Computed values

compound; space group; method; enthalpy of formation [eV/atom]
Sc2Pd3Au4; No. 12; r2SCAN meta-GGA; -0.70
Sr2Br3Cl; No. 12; r²SCAN+rVV10; -2.52
Y2CuSb4; P-4m2; r²SCAN+rVV10; -0.80
La3Pd2Au9; No. 71; r2SCAN meta-GGA; -0.70
ScCrTaO6; P42nm; r²SCAN+U; -3.00
LaCuGa4; No. 63; r2SCAN meta-GGA; -0.45
Er3Cu4Sn4; No. 71; r2SCAN meta-GGA; -0.54
SrB5O7F3; No. 36; r2SCAN meta-GGA; -2.95